Computed values

According to r2SCAN, Ta2Si(101) surface (Pnma, orthorhombic) has a specific surface energy of 2.61 J/m^2. At the r2SCAN+rVV10 level, the (110) surface of BeCdGe2As4 (I-4) shows a specific surface energy of 0.82 J/m^2.